monoclinic NiPd₃Si₄ [P2₁/m, No. 11] was studied in DFT-r2SCAN, where its unscreened plasma frequency ω_p from the r²SCAN functional equals 5.08 eV, its electrical resistivity of a square nanowire 8 nm wide at 300 K (r2SCAN) equals 21.3 μΩ cm, its r2SCAN electron-phonon resistivity at 77 K in the Ziman approximation equals 2.52 μΩ cm, its Drude relaxation time at 300 K (r2SCAN) equals 11.4 fs, its r2SCAN phonon-limited TCR at 300 K equals 0.370 % per K and its ρ_max/ρ_min over crystal directions equals 1.44. Within DFT-r2SCAN, rhombohedral Hf₄C₃N [R3̄m, No. 166] is found to have an unscreened plasma frequency ω_p from the r²SCAN functional of 4.70 eV, an electrical resistivity of a square nanowire 8 nm wide at 300 K (r2SCAN) of 32.5 μΩ cm, a r2SCAN electron-phonon resistivity at 77 K in the Ziman approximation of 1.18 μΩ cm, a Drude relaxation time at 300 K (r2SCAN) of 16.5 fs, a r2SCAN phonon-limited TCR at 300 K of 0.489 % per K and a ρ_max/ρ_min over crystal directions of 1.91. tetragonal Y₅Cu₂Bi [I4/mcm, No. 140] was studied in the bands' velocities (r2SCAN, with PBEsol's spin-orbit correction), where its unscreened plasma frequency ω_p from the r²SCAN functional equals 2.07 eV. Within DFT-r2SCAN, hexagonal Ti₁₀Si₃As₃ [P6̄2m, No. 189] is found to have an unscreened plasma frequency ω_p from the r²SCAN functional of 2.39 eV, an electrical resistivity of a square nanowire 8 nm wide at 300 K (r2SCAN) of 38.9 μΩ cm, a r2SCAN electron-phonon resistivity at 77 K in the Ziman approximation of 9.51 μΩ cm, a Drude relaxation time at 300 K (r2SCAN) of 11.7 fs, a phonon-limited TCR at 300 K of 0.378 % per K and a r2SCAN electrical resistivity anisotropy ratio (max/min) of 5.02. Within DFT-r2SCAN, monoclinic Zr₅N₂ [C2/c, No. 15] is found to have an unscreened plasma frequency ω_p from the r²SCAN functional of 2.18 eV, an electrical resistivity of a square nanowire 8 nm wide at 300 K (r2SCAN) of 105.9 μΩ cm, a r2SCAN electron-phonon resistivity at 77 K in the Ziman approximation of 12.41 μΩ cm, a Drude scattering time τ at 300 K of 10.6 fs, a r2SCAN phonon-limited TCR at 300 K of 0.389 % per K and a r2SCAN electrical resistivity anisotropy ratio (max/min) of 1.36. Within the bands' velocities (r2SCAN, with PBEsol's spin-orbit correction), orthorhombic PdSn₄ [Ccce, No. 68] is found to have an unscreened plasma frequency ω_p from the r²SCAN functional of 4.31 eV. Within DFT-r2SCAN, tetragonal LiPd₆Al [P4/mmm, No. 123] is found to have an unscreened plasma frequency ω_p from the r²SCAN functional of 5.46 eV, an electrical resistivity of a square nanowire 8 nm wide at 300 K (r2SCAN) of 24.9 μΩ cm, a r2SCAN electron-phonon resistivity at 77 K in the Ziman approximation of 3.21 μΩ cm, a Drude relaxation time at 300 K (r2SCAN) of 10.1 fs, a phonon-limited TCR at 300 K of 0.349 % per K and a r2SCAN electrical resistivity anisotropy ratio (max/min) of 1.13. Within the bands' velocities (r2SCAN, with PBEsol's spin-orbit correction), orthorhombic W₂AlB₂ [Cmmm, No. 65] (spin-orbit: if heavy) is found to have an unscreened plasma frequency ω_p from the r²SCAN functional of 5.00 eV. CaPt3Ge [P4mm] was studied in the bands' velocities (r2SCAN, with PBEsol's spin-orbit correction), where its unscreened plasma frequency ω_p from the r²SCAN functional equals 4.13 eV. tetragonal Ni₃PtAl₄ [P4/mmm, No. 123] was studied in DFT-r2SCAN, where its unscreened plasma frequency ω_p from the r²SCAN functional equals 6.66 eV, its electrical resistivity of a square nanowire 8 nm wide at 300 K (r2SCAN) equals 20.9 μΩ cm, its electron-phonon resistivity at 77 K in the Ziman approximation equals 2.27 μΩ cm, its Drude relaxation time at 300 K (r2SCAN) equals 9.7 fs, its r2SCAN phonon-limited TCR at 300 K equals 0.352 % per K and its r2SCAN electrical resistivity anisotropy ratio (max/min) equals 1.32. Within DFT-r2SCAN, orthorhombic MgTi₄N₅ [Immm, No. 71] is found to have an unscreened plasma frequency ω_p from the r²SCAN functional of 5.11 eV, an electrical resistivity of a square nanowire 8 nm wide at 300 K (r2SCAN) of 32.2 μΩ cm, a r2SCAN electron-phonon resistivity at 77 K in the Ziman approximation of 2.87 μΩ cm, a Drude relaxation time at 300 K (r2SCAN) of 5.6 fs, a r2SCAN phonon-limited TCR at 300 K of 0.433 % per K and a r2SCAN electrical resistivity anisotropy ratio (max/min) of 2.02. tetragonal Pd₂AgAl [P4/mmm, No. 123] was studied in DFT-r2SCAN, where its unscreened plasma frequency ω_p from the r²SCAN functional equals 6.93 eV, its electrical resistivity of a square nanowire 8 nm wide at 300 K (r2SCAN) equals 15.1 μΩ cm, its r2SCAN electron-phonon resistivity at 77 K in the Ziman approximation equals 0.77 μΩ cm, its Drude relaxation time at 300 K (r2SCAN) equals 21.9 fs, its phonon-limited TCR at 300 K equals 0.364 % per K and its r2SCAN electrical resistivity anisotropy ratio (max/min) equals 1.43. monoclinic Hf₅TiC₆ [C2/m, No. 12] was studied in DFT-r2SCAN, where its unscreened plasma frequency ω_p from the r²SCAN functional equals 3.66 eV, its electrical resistivity of a square nanowire 8 nm wide at 300 K (r2SCAN) equals 49.8 μΩ cm, its r2SCAN electron-phonon resistivity at 77 K in the Ziman approximation equals 1.02 μΩ cm, its Drude relaxation time at 300 K (r2SCAN) equals 24.5 fs, its r2SCAN phonon-limited TCR at 300 K equals 0.499 % per K and its r2SCAN electrical resistivity anisotropy ratio (max/min) equals 1.02. B1 TiC was studied in DFT-r2SCAN, where its unscreened plasma frequency ω_p from the r²SCAN functional equals 3.82 eV, its electrical resistivity of a square nanowire 8 nm wide at 300 K (r2SCAN) equals 31.8 μΩ cm, its r2SCAN electron-phonon resistivity at 77 K in the Ziman approximation equals 0.40 μΩ cm, its Drude relaxation time at 300 K (r2SCAN) equals 28.7 fs, its r2SCAN phonon-limited TCR at 300 K equals 0.557 % per K and its ρ_max/ρ_min over crystal directions equals 1.00. Within the bands' velocities (r2SCAN, with PBEsol's spin-orbit correction), NiAs-type ScTe [P6₃/mmc, No. 194] is found to have an unscreened plasma frequency ω_p from the r²SCAN functional of 3.12 eV. cubic AuCdSn [F4̄3m, No. 216] was studied in DFT-r2SCAN, where its unscreened plasma frequency ω_p from the r²SCAN functional equals 6.78 eV, its electrical resistivity of a square nanowire 8 nm wide at 300 K (r2SCAN) equals 23.8 μΩ cm, its r2SCAN electron-phonon resistivity at 77 K in the Ziman approximation equals 1.92 μΩ cm, its Drude scattering time τ at 300 K equals 11.75 fs, its r2SCAN phonon-limited TCR at 300 K equals 0.343 % per K and its r2SCAN electrical resistivity anisotropy ratio (max/min) equals 1.00. Within the bands' velocities (r2SCAN, with PBEsol's spin-orbit correction), tetragonal BaAg₂Au₄ [I4/mmm, No. 139] is found to have an unscreened plasma frequency ω_p from the r²SCAN functional of 4.49 eV. monoclinic W₅Mo₇ [P2/m, No. 10] was studied in DFT-r2SCAN, where its unscreened plasma frequency ω_p from the r²SCAN functional equals 7.74 eV, its electrical resistivity of a square nanowire 8 nm wide at 300 K (r2SCAN) equals 12.5 μΩ cm, its r2SCAN electron-phonon resistivity at 77 K in the Ziman approximation equals 0.67 μΩ cm, its Drude relaxation time at 300 K (r2SCAN) equals 14.1 fs, its r2SCAN phonon-limited TCR at 300 K equals 0.378 % per K and its r2SCAN electrical resistivity anisotropy ratio (max/min) equals 1.02. rhombohedral Sc₅Hf₃N₈ [R3̄m, No. 166] was studied in DFT-r2SCAN, where its unscreened plasma frequency ω_p from the r²SCAN functional equals 6.05 eV, its electrical resistivity of a square nanowire 8 nm wide at 300 K (r2SCAN) equals 26.8 μΩ cm, its r2SCAN electron-phonon resistivity at 77 K in the Ziman approximation equals 0.54 μΩ cm, its Drude relaxation time at 300 K (r2SCAN) equals 13.2 fs, its r2SCAN phonon-limited TCR at 300 K equals 0.502 % per K and its r2SCAN electrical resistivity anisotropy ratio (max/min) equals 1.01. TaV2C [C2/m] (spin-orbit: if heavy) was studied in the bands' velocities (r2SCAN, with PBEsol's spin-orbit correction), where its unscreened plasma frequency ω_p from the r²SCAN functional equals 4.24 eV. monoclinic Sc₅GeSe₅ [C2/m, No. 12] was studied in DFT-r2SCAN, where its unscreened plasma frequency ω_p from the r²SCAN functional equals 2.82 eV, its electrical resistivity of a square nanowire 8 nm wide at 300 K (r2SCAN) equals 46.6 μΩ cm, its r2SCAN electron-phonon resistivity at 77 K in the Ziman approximation equals 3.26 μΩ cm, its Drude relaxation time at 300 K (r2SCAN) equals 21.7 fs, its r2SCAN phonon-limited TCR at 300 K equals 0.382 % per K and its r2SCAN electrical resistivity anisotropy ratio (max/min) equals 1.27. Within the bands' velocities (r2SCAN, with PBEsol's spin-orbit correction), Li5Sn2 [R-3m] is found to have an unscreened plasma frequency ω_p from the r²SCAN functional of 4.16 eV. Within DFT-r2SCAN, monoclinic Sr₂CaGe₂N₂ [P2₁/m, No. 11] is found to have an unscreened plasma frequency ω_p from the r²SCAN functional of 2.37 eV, an electrical resistivity of a square nanowire 8 nm wide at 300 K (r2SCAN) of 16.5 μΩ cm, a r2SCAN electron-phonon resistivity at 77 K in the Ziman approximation of 4.14 μΩ cm, a Drude relaxation time at 300 K (r2SCAN) of 27.4 fs, a r2SCAN phonon-limited TCR at 300 K of 0.401 % per K and a ρ_max/ρ_min over crystal directions of 68.98. tetragonal AcIr₂Ge₂ [P4/nmm, No. 129] was studied in DFT-r2SCAN, where its unscreened plasma frequency ω_p from the r²SCAN functional equals 3.81 eV, its electrical resistivity of a square nanowire 8 nm wide at 300 K (r2SCAN) equals 48.8 μΩ cm, its r2SCAN electron-phonon resistivity at 77 K in the Ziman approximation equals 9.97 μΩ cm, its Drude relaxation time at 300 K (r2SCAN) equals 6.7 fs, its r2SCAN phonon-limited TCR at 300 K equals 0.349 % per K and its r2SCAN electrical resistivity anisotropy ratio (max/min) equals 4.58.